formula & symmetry & system & functional & remark & result \\
\hline
pristine Rh(111) & - & ordered monolayer of the thiol C8H18S (R-SH → RS* + ½ H2, R = octyl), packing density 5.36 molecules/nm², 1 per supercell & rev-vdW-DF2 & this kind of calculation missed its lab check; such tilts were far too large & chain tilt with respect to the substrate normal 2 ° \\
wz-AlN with a cation-site La concentration of 8.33% & - & (0001) layer biaxially strained by +2%, one Al$_{44}$La$_{4}$N$_{48}$ quasirandom cell, no configurational averaging & DFT (LDA) & not checked against measurements & a-axis lattice parameter 3.225 Å; c-axis lattice constant 4.965 Å \\
Sb-substituted Si$_{3}$Ge (P-4m2, 6.25% of Ge atoms replaced, dopant density 7.5×10²⁰ cm⁻³) & - & non-SOC calculation, ordered alloy host at its undoped r2SCAN lattice constants, periodic neutral impurity array & HSE06 on r²SCAN geometries & this method missed its lab check; the sampled k-points may miss some valleys & optical mass of the pristine host at the same free-electron density with compensating jellium 0.428 m0; bare plasma frequency ω$_{p}$ of the dopant-free host with equally many electrons in jellium 1.56 eV \\
O(2×2)/Ru(0001) surface with hcp-site O at 1/4 ML coverage & - & C atom (bonded to H, 2 C and Ru; one of 5 alike) of intact adsorbed RuCpEt(CO)2, at a coverage of 0.99/nm² & r²SCAN ΔSCF on r²SCAN+rVV10 geometries & not checked against measurements; at best metastable, as a reacted form is lower & core-level C 1s binding-energy shift (relative to C bonded to H, 2 C and Ru in gaseous RuCpEt(CO)2, after adding the adsorbate-free surface's work function) -0.75 eV; initial-state part of the C 1s shift (relative to C bonded to H, 2 C and Ru in gaseous RuCpEt(CO)2, after adding the adsorbate-free surface's work function) 1.15 eV; final-state (screening) part of the C 1s shift (relative to C bonded to H, 2 C and Ru in gaseous RuCpEt(CO)2, after adding the adsorbate-free surface's work function) -1.90 eV \\
β-Si$_{3}$N$_{4}$ & #176 & Os$_{\mathrm{Si}}$ defect, charge-state-specific ground-state geometry & DFT-HSE06 & the supercell may bias an open shell's anisotropy; not checked against measurements & (+1/0) charge transition level above the VBM at -1.5% hydrostatic volume change 1.518 eV; (+1/0) charge transition level above the VBM at +1.5% hydrostatic volume change 1.515 eV; defect level E(+1/0) − E$_{v}$, (001) biaxial strain of -2% 1.512 eV; defect level E(+1/0) − E$_{v}$, (001) biaxial strain of +2% 1.583 eV; (+1/0) charge transition level above the VBM at -1% strain under uniaxial stress along [100], most favorable defect orientation 1.519 eV; (+1/0) charge transition level above the VBM at +1% strain under uniaxial stress along [100], most favorable defect orientation 1.491 eV \\
Cu(cyclo[CCHCHCHCH])(P(CH3)3) adsorbed on Al-terminated θ-CuAl2(001) & - & - & rev-vdW-DF2 & this method missed its lab check; some starts fell apart, so it may be short-lived & formation energy relative to Cu(s), CH$_{4}$(g), PH$_{3}$(g) and H$_{2}$(g) 5.86 eV \\
alpha-quartz SiO$_{2}$ & #154 & Al$_{\mathrm{Si}}$ defect, charge 0, spin 1/2, about C1 symmetry, nucleus: Si with 4 O at 1.60 to 1.62 Å, 3.99 Å from the atom with the most spin & r²SCAN on HSE06 geometries & HSE06, which gave the structure, may spread the hole too far & local spin population from Voronoi analysis -0.002 electrons \\
cubic ZnTe & #216 & Ru$_{\mathrm{i}}$ defect & r²SCAN+rVV10 with HSE06 band edges & a lower state may be missing; spin-orbit coupling matters here, and is left out; less sure for a partly filled d or f shell & transition level ε(+/2+) measured from the VBM 0.35 eV; transition level ε(+/2+) measured down from the CBM 1.98 eV; transition level ε(0/+) measured from the VBM 0.77 eV; donor ionization energy (0/+) 1.56 eV \\
gaseous TeS⁻ & - & doublet, anion of: tellurium monosulfide & ωB97X-D3(BJ) & - & vibrational zero-point energy 0.027 eV; harm. freq. 441 1/cm \\
layered h-GaN (constrained flat) with 33.3% Sc on the cation sublattice and the dopants successively filling adjacent c-planes & - & Ga$_{32}$Sc$_{16}$N$_{48}$ supercell, cell shape and volume relaxed to zero stress & DFT-PBEsol & the same calculation in HSE06 missed its lab check & computed bandgap energy (counting any defect levels) 1.6 eV \\
gas-phase dissociation HfCl2(NEt2)⁺ (rearranged) → HfCl2⁺ + NEt2 & - & - & ωB97M-V//ωB97X-D3(BJ) & not checked against measurements & ΔE$_{diss}$(0 K) 5.29 eV \\
the gas-phase ion-pair formation e⁻ + SiHMe(OEt)2 → SiMe(OEt)2⁺ + H⁻ + e⁻ & - & - & PBE0-D3(BJ)//ωB97X-D3(BJ) & not checked against measurements & thermodynamic threshold energy at 0 K 9.07 eV \\